formula  symmetry  system  functional  result
Zn2HfMo4N8  P2/m  -  r²SCAN  formation enthalpy -0.73 eV atom⁻¹
ScS2  P-1  temperature: 300  Boltzmann equation in PET-MAD, on a structure that the potential relaxed and DFT didn't  coherence fraction κ$_{C}$/κ$_{L}$ at room temperature (MLIP, BTE) 4.78 %; proportion of heat-carrying phonon scattering due to 4-phonon interactions at room temperature (Peierls-Boltzmann equation, machine-learning force field) 7.5 %; cutoff MFP giving half of the total lattice thermal conductivity at room temperature by the BTE with a machine-learned force field 12.5 nm; κ$_{L}$ along a at room temperature (MLIP, BTE) 4.81 W/mK; lattice thermal conductivity κ$_{b}$ at room temperature from BTE calculations with an ML potential 4.03 W/mK; lattice thermal conductivity κ$_{L}$ in the c direction at room temperature from the phonon BTE with a machine learning interatomic potential 4.02 W/mK
Ca$_{4}$YScN$_{4}$  #156  -  r²SCAN  bulk elastic modulus 59 GPa
HfGe$_{2}$N$_{4}$  #164  -  r²SCAN  V/N 12.1 Å³ per atom
Li$_{2}$BeGeS$_{4}$  #7  -  HSE06  theoretical E$_{g}$^dir 4.04 eV; theoretical band-gap energy (incl. SOC) 3.83 eV
HfNb$_{2}$C$_{2}$  #71  -  r²SCAN  shear elastic modulus 138 GPa; modulus of elasticity 341 GPa
Li2Cu7NbV2Te12  Cmm2  -  HSE06  theoretical E$_{g}$^dir 1.01 eV
HfSn2S4  Pnma  -  r2SCAN+rVV10, without spin-orbit coupling, over all directions  electron effective mass 0.68 m₀
Ba$_{4}$Ca$_{2}$Sn$_{9}$O$_{24}$  #12  temperature: 300  Boltzmann equation in r2SCAN  κ$_{l}$,avg (300 K, phonon BTE, r2SCAN) 5.14 W/mK; mean relative phonon linewidth at room temperature (r2SCAN) 1.6 %; coherence fraction κ$_{C}$/(κ$_{P}$ + κ$_{C}$) at room temperature from r2SCAN BTE calculations 7.53 %
ZrRuOsSn  F-43m  -  HSE06  theoretical E$_{g}$^dir 0.87 eV
Ti9Ge7  I-42m  -  r²SCAN  bulk elastic modulus 138 GPa
marcasite-type ruthenium ditelluride  #58  temperature: 600, bands: hse06, carriers: electrons, doping: 19  strained cells' levels (r2SCAN, without spin-orbit coupling)  deformation potential constant E$_{1}$ for electrons 3.3 eV